Task: estimate the rSCAN result for Co3Mn3Sn2 (P-4m2) (-0.8% biaxial strain parallel to (001)).
Answer: density of states within about 0.2 eV of the Fermi energy 0.534 states/eV per atom, DOS spin polarization near E_F -17.13 % and largest on-site spin moment 3.443 μ_B